Calculated properties

Ir-for-Al substitution at the Σ5 (310)[001] symmetric tilt grain boundary in IrAl of CsCl type, one antisite atom per 0.85 nm²; RPBE (remark: not checked against measurements); Rice-Wang change in work of separation per antisite atom, with the antisite atom at its most stable site on either fracture surface (negative = embrittling): 0.95 eV
substitutional F on the O site in amorphous In-Ga-O (In:Ga = 3:1), at an O site originally bonded to Ga at 1.91 Å, In at 2.20 Å, In at 2.21 Å, In at 2.33 Å; HSE06 (relaxed in HSE06) (remark: a learned potential made the glass; not checked against measurements; one site in one model); (−1/+1) charge transition level below the CBM: -0.71 eV
neutral Ta atom interacting with a neutral Au atom in vacuum, lowest electronic state found, head-on collision, by centre-of-mass energy; scalar-relativistic Hartree-Fock (remark: not checked against measurements); closest-approach distance at 1000 eV: 0.771 angstrom; closest-approach distance at 3000 eV: 0.584 angstrom
freestanding (101)-oriented ZrO2 thin film 8 cation layers thick, cut from the ferroelectric orthorhombic Pca2_1 phase, polar axis c, with 3 NH3 taken up on each face per 37 Å² cell; r²SCAN+rVV10 (remark: not checked against measurements; it may have no barrier to the lower form; sensitive to the arrangement of H; only metastable); vacuum-level shift on going from the negatively to the positively polarised face: -1.87 eV; change in ionization potential relative to the bare film (from the bulk VBM, averaged over both surfaces): -1.66 eV
MoO2Cl2 on the chlorinated monoclinic HfO2(-111) slab, terminal Cl at 2.3 nm⁻² and bridging Cl at 6.9 nm⁻², coverage 0.76 per nm², intact; r²SCAN+rVV10 (remark: not checked against measurements); E_slab+ads − E_slab − E_ads,free: -0.48 eV
Σ79 (10 7 3)[-111] symmetric tilt grain boundary in bcc Mo; RPBE (remark: the same calculation in r2SCAN missed its lab check); grain boundary energy: 1.889 J/m^2
neutral Al atom interacting with a neutral Si atom in vacuum, lowest electronic state found, head-on collision, by centre-of-mass energy; scalar-relativistic r²SCAN (remark: not checked against measurements); closest-approach distance at 1000 eV: 0.3786 angstrom; closest-approach distance at 3000 eV: 0.2321 angstrom
diamond cubic Si (space group Fd-3m), Au on Si's site next to interstitial O, charge 0, spin 1/2, about Cs symmetry, nucleus: Au with 4 Si at 2.37 to 2.43 Å, part of the defect, 2.42 Å from the atom with the most spin; DD-PBE0 on HSE06 geometries; spin-up minus spin-down electron count in the atom's Voronoi cell: 0.157 electrons
(11-22)[1-100] symmetric tilt grain boundary of hcp Re; LAK + Landauer transport (remark: the same calculation in r2SCAN missed its lab check); RA: 0.962 fΩ m²; mean reflection coefficient for electrons: 52.4 %; area-normalised Landauer conductance, G/A: 0.5450 ×10¹⁵ S/m²
the reaction Co(iPr-dad)2* → Co(iPr-dad)* + iPr-dad* on Al/Co-terminated CoAl(110), iPr-dad: 1,4-diisopropyl-1,4-diazabutadiene; rev-vdW-DF2 (remark: DFT didn't follow the whole path); Co–N distance in the transition state, breaking bond: 2.71 angstrom; ν_imag of the transition state (magnitude, slab frozen): 64 cm-1; net Bader charge of the adsorbate at the transition state: -1.47 e; zero-point energy correction to the forward activation energy: -0.07 eV
H-terminated Si0.75Ge0.25(001)-(2×1) apart from the reaction site, pseudomorphically strained to Si (−1.0%), reaction SiH2Cl2(g) → SiH2Cl* + Cl* (dissociative adsorption) at the two atoms of one dimer (bare Si and bare Si), 2.36 nm² cell; HSE06-D3(BJ)//r²SCAN+rVV10 (remark: r2SCAN+rVV10 missed its lab check on barriers; one random arrangement of the alloy); activation barrier relative to the adsorbed state: 0.02 eV; transition state energy with respect to the isolated reactants: -0.50 eV; activation energy of the reverse reaction: 2.06 eV; E_a,overall (largest energy increase from any state to a later one): 0.02 eV
clean Ru(0001) surface, reaction Ru(tmm)(CO)3 → C7H5O3Ru* + H* (by C-H scission; Ru(tmm)(CO)3 = tricarbonyl(trimethylenemethane)ruthenium) at a full inhibitor layer of (dimethylamino)trimethylsilane (bound by SiMe3(NMe2) → SiC5H14N* + ½ H2; 1.9 per nm²), 1.57 nm² cell; r²SCAN+rVV10 (remark: the inhibitors move aside, over an unknown barrier); Bader charge of the reacting Ru atom at the transition state: 0.11 e; Bader charge of the reacting C atom at the transition state: -0.38 e; Bader charge of the reacting H atom at the transition state: -0.04 e
bare Pt(111), pyridine adsorbed, 1.07 nm² cell; transition-state theory on r²SCAN+rVV10 (remark: its electronic state is in doubt); Arrhenius E_des for intact molecular desorption at 250 °C: 2.05 eV; log10 of the pre-exponential for desorption of the adsorbed molecule without reaction, in s⁻¹, at 250 °C: 19.1; log10 of the first-order rate constant for molecular desorption in s⁻¹ at 150 °C: -5.3; log10 of the first-order rate constant for molecular desorption in s⁻¹ at 250 °C: -0.6; log10 of the first-order rate constant for molecular desorption in s⁻¹ at 350 °C: 2.6; log10 of the first-order rate constant for molecular desorption in s⁻¹ at 450 °C: 4.8
Yb-doped monoclinic Hf0.5Zr0.5O2 (P21/c) with Yb on 12.5% of cation sites and charge-compensating vacancies on 3.12% of O sites, stress-free, one quasi-random Hf14Zr14Yb4O62 cell; r²SCAN+rVV10; mean static dielectric constant at fixed strain: 17.5; lowest principal clamped static permittivity ε^S: 14.9; intermediate principal clamped static permittivity ε^S: 18.0; highest principal component of the static clamped-strain permittivity: 19.5
H loss from adsorbed CH3C(CH2)(CH3)NH2 to give CH3C(CH2)2NH2* and H* on β-Mo2N(001) with Mo/N termination; harmonic transition-state theory on RPBE//rev-vdW-DF2; log10 of the forward rate constant in s⁻¹ at 200 °C: 4.1; log10 of the forward rate constant in s⁻¹ at 300 °C: 5.5; log10 of the forward rate constant in s⁻¹ at 400 °C: 6.6; log10 of the reverse rate constant in s⁻¹ at 300 °C, per site at unit coverages: 4.8
substitutional F on the O site in amorphous In-Zn-O (In:Zn = 1:3), at an O site originally bonded to Zn at 1.95 Å, Zn at 2.00 Å, Zn at 2.03 Å, In at 2.05 Å, Fermi level at the conduction band minimum, against ½F2 and ½O2; r2SCAN (remark: a learned potential made the glass; not checked against measurements; one site in one model; in a larger cell the conduction band may take its electrons; includes a lasting rearrangement of the glass); E^f (q = -1): 2.19 eV
Fd-3m Ge_(1−x)P_x with x = 1.85% (8.1×10²⁰ substitutional P atoms per cm³), periodic array of neutral dopants, at the undoped r2SCAN lattice, no spin-orbit coupling, conduction band edge taken at L; r2SCAN (remark: the same calculation in HSE06 missed its lab check; the sampled k-points may miss some valleys); absorption-edge blueshift for the pristine host with as many added electrons and a uniform compensating background: 0.513 eV; electron optical effective mass (undoped host, same electron concentration, jellium background): 0.176 m_0; unscreened free-carrier plasma energy of the undoped crystal with as many electrons and a uniform neutralising background: 2.52 eV
glassy Ga2O3, Ga atom (neighbours O at 1.86, 1.86 and 1.92 Å; nearest metal Ga at 2.76 Å; 2.95 Å from the defect) with the most spin in its sphere at an O vacancy holding one H (charge 0; as H on metal; the missing O was bonded to 3 Ga; nearest metals Ga at 1.9 Å, Ga at 2.0 Å, Ga at 3.0 Å, Ga at 3.0 Å and Ga at 3.0 Å); HSE06 on r²SCAN geometries (remark: a learned potential made the glass; this form is never the stable one in HSE06); s-channel spin population in the atom's projector augmented-wave sphere: 0.178 electrons; p-orbital spin population in the atom's PAW sphere: 0.116 electrons; n_d↑ − n_d↓ in the atom's PAW sphere: 0.008 electrons
gaseous SiFI2⁺, singlet, cation of: fluorodiiodosilyl radical; ωB97X-D3(BJ); vibrational zero-point energy: 0.150 eV
an O vacancy near the interface of HfO2/SiO2 on Si(001), 1.1 Å into the amorphous HfO2 from interface 2, the first interface of SiO2 with HfO2, total charge 0, reaction: the O vacancy + H2 → 2 H on its cations; r²SCAN+rVV10 (remark: one path at one site in one model; the H2 is bound to the site; not checked against measurements); formation energy of the final state from the neutral site and gas-phase H2: -1.86 eV
3C-SiC (F-43m) with Bi on 0.926% of the C sites (4.5×10²⁰ cm⁻³), periodic array of neutral dopants, at the undoped r2SCAN lattice, no spin-orbit coupling; LAK on r²SCAN geometries (remark: the same calculation in HSE06 missed its lab check; the mass is rough, as the band is strongly mixed); electron Drude effective mass: 0.333 m_0; unscreened plasma energy ħω_p: 1.36 eV
zincblende gallium(III) phosphide (space group F-43m, no. 216), native P interstitial, charge +1, Cs symmetry, atom: the defect's P, with 2 P and 1 Ga as neighbours; r2SCAN (remark: further local modes may be missing); single-atom spring constant k_max along the stiffest direction with all other atoms clamped: 15.7 eV/Å²; self-force constant along the middle principal axis with the rest of the lattice frozen: 15.4 eV/Å²; minimum principal value of the onsite force-constant tensor Φ_ii (all other atoms clamped): 8.66 eV/Å²
wurtzite Al0.67Sc0.33N with Zn on 2.08% of the cation sites and Si on 2.08% of the cation sites, stress-free, one quasi-random Al30Sc16SiZnN48 cell, single domain; HSE06 (remark: the same calculation in r2SCAN+rVV10 missed its lab check); piezoelectric strain coefficient d33: 22.3 pm/V; piezoelectric strain coefficient d31: -8.0 pm/V; piezoelectric strain coefficient d15: -2.4 pm/V; effective piezoelectric coefficient d33,f of a clamped film along c: 12.13 pm/V
CH3CH2CH2 adsorbed on Ru/Si-terminated CsCl-type RuSi(110); RPBE//rev-vdW-DF2 (remark: the same calculation in rev-vdW-DF2 missed its lab check); formation energy with CH4(g) and H2(g) as reference states: 2.83 eV